Relaxed structures from a DFT study of these cases:
- an O vacancy with added H near the interface of orthorhombic Hf0.5Zr0.5O2(100) on amorphous SiO2
- an O vacancy near the interface of orthorhombic Hf0.5Zr0.5O2(100) on amorphous SiO2

They can include metastable forms and reference structures, such as a clean host or a free molecule. Learned potentials proposed many of the starting structures, and made any amorphous part.

A periodic cell (HHf25O173Si37Zr25, charge +2, net moment 1 μB), relaxed in r2SCAN:
261
Lattice="11.3069 0 0 0.0483 11.343 0 0 0 25.8547" pbc="T T T"
O 11.199 10.242 0.026
O 6.735 1.037 0.133
O 2.877 5.985 0.104
O 9.312 1.836 0.247
O 4.948 7.633 0.211
O 0.362 6.753 0.264
O 7.272 8.823 0.257
O 4.886 4.096 0.385
O 2.46 10.906 0.379
Zr 2.424 1.821 0.949
Zr 9.115 4.083 0.925
Hf 1.1 4.957 0.938
Hf 3.562 9.276 1.048
Zr 11.295 8.566 1.167
Hf 5.916 2.75 1.334
Zr 4.636 5.82 1.27
Zr 6.834 10.677 1.27
Hf 10.467 0.584 1.426
Hf 8.232 7.365 1.38
O 8.801 10.716 1.738
O 4.255 1.574 1.772
O 10.921 3.664 1.817
O 6.587 6.176 1.846
O 1.865 8.418 1.863
O 7.683 3.299 2.408
O 2.028 3.384 2.443
O 5.316 10.065 2.4
O 0.935 1.068 2.46
O 9.907 7.904 2.538
O 3.185 5.562 2.634
O 8.893 5.583 2.575
O 6.487 1.002 2.735
O 4.165 7.891 2.651
O 11.042 10.207 2.679
O 0.691 6.115 2.917
O 5.281 4.009 2.995
O 7.485 8.647 2.964
O 3.009 10.704 3.039
O 9.784 1.601 3.099
Zr 4.595 0.493 3.613
Zr 0.259 2.833 3.609
Zr 7.051 5.097 3.633
Zr 2.421 7.312 3.604
Zr 9.265 9.678 3.705
Hf 7.948 1.797 4.008
Hf 3.427 4.061 4.008
Hf 10.299 6.282 4.001
Hf 5.649 8.574 3.953
Hf 1.252 10.867 3.977
O 3.488 1.971 4.46
O 10.329 4.222 4.514
O 5.816 6.512 4.473
O 1.243 8.774 4.498
O 8.09 11.084 4.522
O 0.503 1.268 5.042
O 9.573 8.073 5.048
O 5.064 10.324 5.032
O 7.294 3.54 5.056
O 2.754 5.799 5.124
O 1.675 3.544 5.244
O 8.461 5.816 5.219
O 6.177 1.285 5.335
O 3.938 8.072 5.263
O 10.709 10.368 5.274
O 4.679 4.239 5.725
O 0.178 6.501 5.723
O 6.96 8.798 5.678
O 2.462 11.066 5.732
O 9.164 2.001 5.762
Zr 2.302 1.787 6.286
Zr 9.105 4.069 6.285
Zr 4.571 6.333 6.273
Zr 0.074 8.616 6.261
Zr 6.853 10.878 6.28
Hf 10.368 0.619 6.607
Hf 8.125 7.415 6.579
Hf 3.649 9.667 6.607
Hf 5.854 2.864 6.659
Hf 1.362 5.123 6.659
O 6.423 6.228 7.126
O 1.926 8.534 7.14
O 4.132 1.728 7.19
O 10.946 3.967 7.177
O 8.681 10.825 7.178
O 0.82 1.127 7.634
O 9.886 7.953 7.646
O 7.613 3.434 7.734
O 3.143 5.648 7.731
O 5.397 10.23 7.664
O 8.781 5.682 7.846
O 11.043 10.209 7.84
O 4.281 7.972 7.874
O 6.526 1.155 7.991
O 1.983 3.391 7.969
O 7.514 8.552 8.342
O 9.757 1.752 8.436
O 0.753 6.261 8.369
O 3.053 10.801 8.398
O 5.227 3.942 8.455
Zr 6.941 5.22 8.903
Zr 2.502 7.436 8.876
Zr 9.214 9.743 8.889
Zr 4.733 0.639 8.962
Zr 0.155 2.89 8.959
Hf 10.198 6.432 9.171
Hf 1.202 10.841 9.157
Hf 7.925 1.934 9.35
Hf 5.699 8.716 9.28
Hf 3.409 4.05 9.356
O 5.668 6.592 9.721
O 1.217 8.778 9.679
O 10.296 4.367 9.833
O 3.49 1.971 9.985
O 8.276 11.29 9.978
O 0.582 1.218 10.178
O 2.713 5.847 10.348
O 9.62 8.165 10.252
O 5.166 10.467 10.26
O 7.291 3.719 10.447
O 8.396 5.999 10.411
O 10.709 10.384 10.384
O 6.18 1.467 10.645
O 3.903 8.212 10.557
O 1.577 3.576 10.683
O 11.277 6.546 11.045
O 7.022 8.961 10.951
O 4.626 4.285 11.11
O 9.174 2.239 11.166
O 2.262 10.847 11.175
Zr 2.164 1.591 11.52
Zr 9.052 4.311 11.504
Zr 4.479 6.41 11.45
Zr 0.147 8.669 11.456
Hf 10.028 0.454 11.675
Zr 6.765 10.972 11.68
Hf 8.241 7.586 11.839
Hf 1.231 5.329 11.882
Hf 5.951 3.062 12.09
O 6.395 6.395 12.184
O 1.869 8.108 12.296
Hf 3.353 9.485 12.283
O 10.877 4.073 12.586
O 8.499 11.127 12.593
O 0.253 1.55 12.749
O 9.886 8.232 12.899
O 3.495 1.183 12.964
O 8.791 5.856 13.024
O 11.016 10.369 12.955
O 3.115 5.582 13.085
O 5.099 10.451 13.075
O 6.121 1.296 13.158
O 7.487 3.83 13.248
O 4.593 7.738 13.206
O 1.913 3.381 13.329
Si 0.313 2.969 13.479
O 7.27 8.341 13.539
Si 6.106 7.273 13.588
Si 4.778 0.584 13.742
O 4.686 3.522 13.696
O 0.806 6.001 13.803
Si 10.316 9.345 14.013
Si 3.261 4.012 14.138
Si 7.807 5.188 14.146
O 2.636 9.96 14.118
Si 2.228 6.283 14.453
O 6.494 6.062 14.643
O 0.266 8.801 14.87
O 11.138 2.893 15.016
O 9.173 9.688 15.112
Si 1.83 9.093 15.191
O 2.521 7.612 15.279
O 4.678 0.776 15.372
O 2.812 5.033 15.351
O 8.676 4.992 15.514
O 2.943 2.672 15.581
O 9.039 1.406 16.017
Si 10.625 1.772 16.02
O 0.222 0.475 16.056
H 2.444 3.256 16.177
Si 4.234 1.951 16.375
O 9.455 7.424 16.426
O 5.336 3.13 16.579
Si 9.163 9.023 16.6
Si 9.4 5.846 16.688
O 1.743 9.785 16.681
O 10.824 5.096 17.038
Si 0.462 10.623 17.192
O 7.747 9.216 17.408
O 10.394 9.761 17.386
Si 8.729 1.905 17.536
O 10.39 2.543 17.586
O 7.723 3.107 17.626
O 3.686 1.558 17.854
Si 6.184 3.562 17.892
O 8.718 5.578 18.143
O 6.197 5.138 18.245
Si 10.695 4.139 18.363
O 0.628 0.154 18.54
O 8.521 0.747 18.571
Si 7.066 8.929 18.882
O 5.664 2.657 19.114
Si 7.427 5.84 19.086
O 5.455 8.959 19.15
O 0.757 4.206 19.221
O 7.44 7.419 19.285
Si 4.286 1.832 19.367
O 1.266 6.791 19.597
O 0.8 9.361 19.826
O 7.699 10.014 19.902
Si 0.364 10.887 20.018
Si 8.612 11.326 20.02
O 4.642 0.436 20.058
Si 1.218 5.339 20.32
O 3.372 2.646 20.426
O 3.143 8.489 20.443
O 10.108 10.924 20.354
O 7.57 5.103 20.502
Si 1.571 8.129 20.479
Si 4.732 8.676 20.602
O 2.694 5.059 20.86
O 1.067 0.379 21.146
O 8.071 1.031 21.112
O 5.152 4.375 21.206
O 5.343 7.371 21.342
Si 3.643 3.908 21.451
O 0.226 5.416 21.602
Si 4.709 0.089 21.656
O 5.071 9.863 21.651
Si 6.643 4.622 21.753
O 0.915 7.907 21.946
O 7.262 3.246 22.288
O 3.328 0.382 22.381
O 5.822 0.992 22.396
Si 7.293 1.646 22.373
Si 1.756 0.621 22.58
Si 0.429 6.571 22.756
O 6.546 5.736 22.917
Si 5.522 6.999 22.917
O 3.418 3.688 23.039
O 1.459 2.116 23.125
O 4.111 6.687 23.617
O 10.389 6.681 23.632
O 8.098 1.328 23.743
O 6.208 8.217 23.749
O 1.27 10.896 23.678
O 1.639 6.251 23.756
Si 2.546 2.843 24.133
Si 2.834 6.944 24.625
O 3.342 1.723 24.962
O 2.67 8.468 25.138
Si 7.935 1.859 25.247
Si 10.196 6.402 25.24
Si 5.893 8.666 25.253
Si 1.154 11.074 25.266
O 1.882 3.569 25.475
O 10.695 4.762 25.511
O 7.45 3.366 25.601
O 5.215 10.089 25.629
O 0.604 1.203 25.776
O 8.645 5.861 25.803
O 9.691 7.947 25.826

A periodic cell (HHf25O173Si37Zr25, charge +1), relaxed in r2SCAN:
261
Lattice="11.3069 0 0 0.0483 11.343 0 0 0 25.8547" pbc="T T T"
O 9.681 8.001 0.021
O 11.191 10.274 0.034
O 2.872 6.014 0.148
O 6.733 1.073 0.151
O 4.939 7.65 0.218
O 9.31 1.893 0.284
O 0.344 6.792 0.311
O 7.261 8.844 0.257
O 4.871 4.12 0.396
O 2.45 10.933 0.375
Hf 1.092 4.984 0.948
Zr 2.419 1.852 0.951
Zr 9.11 4.132 0.952
Hf 3.559 9.316 1.069
Zr 11.296 8.613 1.199
Zr 4.642 5.845 1.295
Zr 6.836 10.702 1.272
Hf 10.466 0.619 1.437
Hf 5.907 2.786 1.358
Hf 8.226 7.408 1.412
O 8.8 10.748 1.738
O 4.251 1.598 1.768
O 10.918 3.697 1.822
O 6.591 6.205 1.86
O 1.868 8.451 1.876
O 7.687 3.328 2.428
O 2.028 3.42 2.434
O 5.317 10.092 2.397
O 0.941 1.098 2.456
O 8.895 5.618 2.586
O 9.912 7.935 2.568
O 6.484 1.03 2.742
O 3.199 5.593 2.658
O 4.165 7.921 2.658
O 11.04 10.246 2.688
O 0.699 6.135 2.929
O 5.285 4.039 2.999
O 7.484 8.689 2.968
O 3.013 10.727 3.024
O 9.789 1.629 3.108
Zr 4.598 0.518 3.62
Zr 0.263 2.864 3.618
Zr 2.425 7.339 3.622
Zr 7.059 5.125 3.655
Zr 9.273 9.708 3.728
Hf 7.95 1.825 4.021
Hf 3.429 4.089 4.021
Hf 10.308 6.311 4.019
Hf 5.65 8.6 3.963
Hf 1.26 10.895 3.984
O 3.493 1.997 4.451
O 10.333 4.249 4.515
O 5.822 6.541 4.47
O 1.243 8.804 4.496
O 8.093 11.113 4.525
O 0.51 1.294 5.034
O 5.068 10.349 5.03
O 7.297 3.567 5.064
O 2.756 5.825 5.127
O 9.573 8.104 5.063
O 1.68 3.568 5.235
O 8.471 5.841 5.224
O 6.182 1.308 5.337
O 3.943 8.095 5.264
O 10.717 10.396 5.276
O 4.687 4.262 5.718
O 0.188 6.532 5.72
O 6.964 8.822 5.677
O 2.478 11.093 5.718
O 9.168 2.027 5.762
Zr 2.311 1.814 6.291
Zr 9.111 4.095 6.304
Zr 4.577 6.358 6.286
Zr 0.079 8.643 6.275
Zr 6.857 10.902 6.292
Hf 10.37 0.646 6.614
Hf 8.126 7.44 6.594
Hf 3.656 9.692 6.615
Hf 5.863 2.891 6.667
Hf 1.369 5.147 6.663
O 6.433 6.243 7.113
O 1.933 8.568 7.132
O 4.143 1.75 7.188
O 10.954 3.986 7.17
O 8.685 10.847 7.177
O 0.829 1.144 7.61
O 7.628 3.448 7.732
O 3.151 5.669 7.706
O 9.895 7.971 7.651
O 5.407 10.249 7.664
O 11.044 10.231 7.834
O 1.998 3.406 7.949
O 8.784 5.705 7.852
O 4.285 7.995 7.872
O 6.536 1.173 7.989
O 7.516 8.579 8.335
O 9.768 1.766 8.435
O 5.241 3.967 8.434
O 0.756 6.281 8.351
O 3.067 10.831 8.383
Zr 6.944 5.24 8.919
Zr 2.51 7.452 8.886
Zr 9.222 9.758 8.892
Zr 4.751 0.656 8.969
Zr 0.178 2.903 8.962
Hf 10.212 6.446 9.185
Hf 1.22 10.848 9.15
Hf 5.705 8.726 9.295
Hf 7.934 1.951 9.359
Hf 3.424 4.064 9.354
O 5.695 6.628 9.697
O 1.215 8.79 9.659
O 10.305 4.379 9.829
O 3.531 1.988 9.998
O 8.29 11.3 9.987
O 0.632 1.232 10.13
O 9.608 8.18 10.247
O 2.73 5.849 10.275
O 5.166 10.483 10.265
O 7.299 3.728 10.433
O 8.411 6.005 10.418
O 10.717 10.404 10.374
O 6.189 1.48 10.646
O 1.598 3.571 10.643
O 3.893 8.231 10.563
O 11.315 6.574 11.026
O 7.027 8.971 10.957
O 4.654 4.316 11.073
O 2.269 10.856 11.141
O 9.17 2.236 11.16
Zr 2.19 1.572 11.521
Zr 9.047 4.309 11.504
Zr 4.463 6.43 11.462
Zr 0.145 8.693 11.452
Hf 10.001 0.441 11.675
Zr 6.756 10.984 11.692
Hf 8.246 7.589 11.847
Hf 1.244 5.302 11.857
Hf 5.909 3.068 12.114
O 6.395 6.412 12.178
O 1.832 8.248 12.319
Hf 3.361 9.525 12.325
O 10.873 4.028 12.53
O 0.27 1.507 12.645
O 8.482 11.136 12.614
O 3.017 5.835 12.861
O 9.903 8.21 12.901
O 3.479 1.027 12.993
O 8.787 5.839 13.026
O 10.995 10.362 12.963
O 5.171 10.413 13.106
O 6.102 1.294 13.158
O 4.619 7.784 13.201
O 1.917 3.303 13.275
O 7.445 3.837 13.254
Si 0.306 2.912 13.406
O 4.556 3.447 13.619
Si 6.112 7.288 13.585
O 7.302 8.33 13.55
Si 4.805 0.531 13.792
O 0.797 5.878 13.794
Si 10.346 9.312 14.024
Si 7.792 5.189 14.149
O 2.705 9.891 14.201
Si 2.276 6.149 14.34
Si 3.174 3.538 14.398
O 6.484 6.07 14.64
O 11.121 2.754 14.901
O 0.297 8.754 14.865
O 9.201 9.632 15.131
O 2.876 4.906 15.204
O 2.53 7.462 15.226
Si 1.879 8.951 15.2
O 4.777 0.693 15.425
O 2.861 2.383 15.514
O 8.65 4.99 15.52
O 0.385 0.287 15.966
Si 11.122 1.761 16.152
Si 4.114 1.843 16.377
O 9.547 1.605 16.532
O 9.45 7.373 16.509
O 5.079 3.166 16.56
Si 9.19 8.983 16.622
Si 9.371 5.788 16.726
O 1.789 9.558 16.733
O 10.826 5.045 16.956
Si 0.544 10.492 17.158
O 7.52 3.082 17.337
O 0.521 2.606 17.362
O 7.767 9.217 17.414
O 10.432 9.707 17.397
Si 8.672 2.102 17.749
Si 6.038 3.598 17.776
O 3.704 1.401 17.892
Si 11.162 3.897 18.004
O 6.159 5.167 18.16
O 8.727 5.455 18.175
O 0.74 0.045 18.493
H 9.721 3.128 18.482
O 8.241 0.936 18.713
Si 7.085 8.909 18.879
Si 7.401 5.797 19.037
O 5.609 2.733 19.067
O 7.435 7.38 19.237
O 5.476 8.978 19.171
Si 4.297 1.82 19.361
O 0.449 4.293 19.401
O 1.203 6.829 19.672
O 7.755 9.97 19.904
Si 8.489 0.019 20.042
O 0.666 9.356 19.957
Si 0.35 10.92 19.982
O 4.772 0.505 20.14
O 10.092 11.122 20.203
O 3.332 2.623 20.396
Si 1.077 5.399 20.414
O 3.114 8.559 20.391
O 7.486 5.062 20.462
Si 1.553 8.169 20.534
Si 4.71 8.704 20.6
O 2.553 5.006 20.867
O 1.027 0.416 21.129
O 5.049 4.422 21.164
O 8.003 0.911 21.259
O 5.281 7.386 21.346
Si 3.563 3.891 21.422
Si 4.704 0.103 21.719
Si 6.549 4.61 21.711
O 0.135 5.5 21.714
O 5.034 9.869 21.677
O 1.012 7.937 22.044
O 7.136 3.217 22.243
O 3.281 0.397 22.356
Si 7.23 1.631 22.453
Si 1.714 0.645 22.566
O 5.779 0.947 22.576
Si 0.426 6.641 22.849
O 6.492 5.724 22.882
Si 5.485 7 22.916
O 3.389 3.68 23.019
O 1.418 2.138 23.118
O 4.08 6.694 23.631
O 10.38 6.805 23.696
O 1.237 10.925 23.674
O 8.112 1.413 23.788
O 1.616 6.244 23.841
O 6.191 8.206 23.754
Si 2.513 2.858 24.127
Si 2.829 6.965 24.666
O 3.31 1.736 24.95
O 2.662 8.494 25.154
Si 7.933 1.914 25.293
Si 10.183 6.459 25.287
Si 5.883 8.679 25.257
Si 1.142 11.105 25.266
O 1.868 3.598 25.469
O 10.682 4.812 25.52
O 7.437 3.417 25.638
O 5.209 10.107 25.623
O 0.593 1.234 25.776
O 8.635 5.911 25.823

A periodic cell (HHf25O173Si37Zr25, charge -1), relaxed in r2SCAN:
261
Lattice="11.3069 0 0 0.0483 11.343 0 0 0 25.8547" pbc="T T T"
O 9.682 8.014 0.024
O 11.185 10.291 0.038
O 6.729 1.077 0.143
O 2.872 6.015 0.187
O 4.943 7.654 0.231
O 7.26 8.841 0.249
O 9.3 1.883 0.254
O 0.33 6.789 0.346
O 4.874 4.12 0.405
O 2.449 10.926 0.359
Zr 2.43 1.859 0.938
Zr 9.111 4.132 0.937
Hf 1.088 4.975 0.932
Hf 3.553 9.294 1.039
Zr 11.294 8.627 1.197
Zr 4.649 5.844 1.301
Zr 6.834 10.702 1.257
Hf 10.463 0.629 1.432
Hf 5.918 2.784 1.358
Hf 8.234 7.411 1.409
O 8.797 10.747 1.732
O 4.258 1.6 1.77
O 10.914 3.684 1.816
O 6.602 6.2 1.854
O 1.862 8.457 1.881
O 7.697 3.33 2.425
O 2.033 3.431 2.432
O 5.326 10.097 2.396
O 0.942 1.103 2.46
O 8.905 5.62 2.581
O 9.92 7.938 2.57
O 6.491 1.034 2.736
O 3.233 5.601 2.688
O 4.162 7.935 2.655
O 11.037 10.254 2.689
O 0.714 6.124 2.944
O 5.298 4.03 3.006
O 7.489 8.682 2.967
O 3.014 10.738 3.032
O 9.787 1.629 3.106
Zr 4.602 0.52 3.616
Zr 0.272 2.866 3.614
Zr 2.428 7.341 3.625
Zr 7.068 5.127 3.654
Zr 9.274 9.71 3.73
Hf 7.952 1.826 4.02
Hf 3.437 4.091 4.03
Hf 10.317 6.311 4.018
Hf 5.652 8.605 3.96
Hf 1.262 10.9 3.985
O 3.496 1.996 4.453
O 10.336 4.247 4.511
O 5.827 6.543 4.46
O 1.243 8.807 4.496
O 8.091 11.112 4.52
O 0.511 1.299 5.036
O 5.068 10.351 5.031
O 7.302 3.569 5.062
O 2.757 5.829 5.137
O 9.575 8.106 5.062
O 1.686 3.569 5.234
O 8.479 5.84 5.22
O 6.186 1.309 5.332
O 3.948 8.097 5.26
O 10.719 10.398 5.277
O 4.692 4.263 5.717
O 0.189 6.532 5.723
O 6.966 8.822 5.672
O 2.475 11.093 5.722
O 9.17 2.024 5.76
Zr 2.313 1.816 6.297
Zr 9.116 4.095 6.307
Zr 4.582 6.363 6.292
Zr 0.081 8.646 6.282
Zr 6.859 10.904 6.296
Hf 10.374 0.648 6.622
Hf 8.13 7.439 6.597
Hf 3.656 9.694 6.62
Hf 5.869 2.891 6.67
Hf 1.375 5.149 6.67
O 6.442 6.236 7.103
O 1.937 8.564 7.126
O 4.145 1.747 7.185
O 10.959 3.983 7.167
O 8.689 10.843 7.166
O 0.837 1.143 7.615
O 9.901 7.966 7.647
O 7.636 3.445 7.725
O 3.159 5.67 7.703
O 5.411 10.25 7.666
O 11.044 10.235 7.839
O 2.002 3.409 7.946
O 8.792 5.702 7.85
O 4.289 7.995 7.864
O 6.535 1.176 7.98
O 0.761 6.278 8.349
O 7.519 8.576 8.323
O 9.774 1.764 8.428
O 5.248 3.961 8.424
O 3.067 10.826 8.382
Zr 6.954 5.235 8.928
Zr 2.515 7.45 8.897
Zr 9.221 9.756 8.901
Zr 4.754 0.661 8.98
Zr 0.188 2.904 8.971
Hf 10.22 6.442 9.196
Hf 1.224 10.848 9.166
Hf 5.71 8.725 9.3
Hf 7.942 1.942 9.364
Hf 3.436 4.057 9.366
O 1.207 8.788 9.648
O 5.709 6.63 9.677
O 10.324 4.373 9.834
O 8.261 11.285 9.949
O 3.525 1.982 9.995
O 0.619 1.235 10.141
O 9.614 8.176 10.24
O 2.734 5.84 10.259
O 5.154 10.482 10.27
O 7.318 3.721 10.421
O 8.425 5.994 10.413
O 10.711 10.407 10.382
O 3.901 8.226 10.542
O 6.192 1.478 10.636
O 1.613 3.56 10.645
O 7.031 8.965 10.941
O 4.684 4.32 11.047
O 11.32 6.568 11.031
O 2.249 10.859 11.13
O 9.172 2.216 11.156
Zr 2.176 1.583 11.549
Zr 9.056 4.299 11.527
Zr 4.466 6.427 11.461
Zr 0.15 8.692 11.468
Hf 10.038 0.442 11.707
Zr 6.76 10.979 11.692
Hf 1.232 5.278 11.881
Hf 8.252 7.577 11.853
Hf 5.933 3.068 12.127
O 6.401 6.395 12.158
O 1.854 8.259 12.283
Hf 3.371 9.548 12.321
O 10.87 3.999 12.554
O 8.489 11.127 12.59
O 0.283 1.507 12.663
O 3.008 5.848 12.821
O 9.904 8.212 12.893
O 3.491 0.972 12.957
O 8.8 5.834 13.011
O 10.996 10.35 12.973
O 6.106 1.282 13.146
O 5.2 10.395 13.106
O 7.482 3.833 13.246
O 4.638 7.763 13.194
O 1.892 3.3 13.298
Si 0.273 2.891 13.495
O 4.537 3.412 13.547
O 7.305 8.311 13.532
Si 6.129 7.251 13.583
Si 4.814 0.512 13.796
O 0.823 5.874 13.792
Si 10.351 9.294 14.048
Si 7.863 5.171 14.195
O 2.71 9.892 14.168
Si 2.303 6.153 14.339
Si 3.185 3.526 14.39
O 6.521 6.038 14.626
O 0.328 8.717 14.82
O 11.003 2.698 14.936
O 2.988 4.928 15.139
O 2.57 7.48 15.191
Si 1.891 8.957 15.192
O 9.221 9.6 15.155
O 4.757 0.668 15.414
O 2.867 2.356 15.46
O 8.745 4.979 15.515
O 0.374 0.377 16.056
Si 11.07 1.866 16.35
Si 4.097 1.837 16.37
O 5.073 3.143 16.497
O 9.47 7.345 16.511
Si 9.592 5.725 16.734
Si 9.238 8.938 16.661
O 1.808 9.598 16.688
O 9.539 1.556 16.763
O 11.074 5.173 16.792
Si 0.57 10.537 17.166
O 7.486 2.968 17.332
O 0.525 2.73 17.422
O 10.493 9.682 17.398
O 7.816 9.194 17.451
Si 6.053 3.571 17.714
Si 1.028 4.359 17.689
O 3.677 1.391 17.87
Si 8.61 2.027 17.989
O 6.229 5.149 18.037
O 8.84 5.393 18.138
O 7.877 0.714 18.627
O 0.912 11.29 18.56
Si 7.486 5.721 18.928
Si 7.124 8.841 18.901
H 9.364 2.718 19.038
O 5.513 2.815 19.04
O 7.43 7.299 19.195
O 5.505 8.977 19.178
Si 4.232 1.878 19.335
O 0.339 4.468 19.281
O 1.206 6.961 19.734
O 7.821 9.809 20.001
Si 0.267 10.978 20.004
Si 8.418 11.307 19.969
O 10.011 11.277 20.006
O 4.726 0.566 20.126
O 0.515 9.42 20.245
Si 1.005 5.448 20.325
O 3.268 2.649 20.4
O 7.462 5.005 20.376
O 3.079 8.743 20.379
Si 1.544 8.258 20.621
Si 4.685 8.771 20.584
O 2.474 5.065 20.912
O 4.992 4.463 21.142
O 0.866 0.531 21.168
O 7.91 0.82 21.247
Si 3.495 3.944 21.385
O 5.171 7.43 21.353
Si 6.518 4.607 21.618
Si 4.654 0.15 21.692
O 0.099 5.575 21.685
O 5.054 9.929 21.663
O 7.089 3.213 22.186
O 1.174 7.934 22.176
O 3.205 0.388 22.31
Si 7.174 1.629 22.4
Si 1.65 0.681 22.549
O 5.698 1.002 22.588
O 6.489 5.737 22.793
Si 0.467 6.627 22.847
Si 5.457 6.987 22.883
O 3.38 3.69 23.003
O 1.395 2.155 23.168
O 4.088 6.65 23.667
O 10.422 6.837 23.713
O 6.173 8.181 23.747
O 1.205 10.945 23.672
O 8.064 1.435 23.751
O 1.599 6.158 23.901
Si 2.527 2.874 24.114
Si 2.819 6.923 24.666
O 3.325 1.754 24.954
O 2.656 8.459 25.157
Si 5.882 8.668 25.242
Si 7.919 1.919 25.259
Si 10.193 6.47 25.28
Si 1.135 11.119 25.257
O 1.885 3.598 25.48
O 10.683 4.811 25.515
O 7.435 3.421 25.638
O 5.209 10.098 25.613
O 0.596 1.245 25.789
O 8.644 5.919 25.818
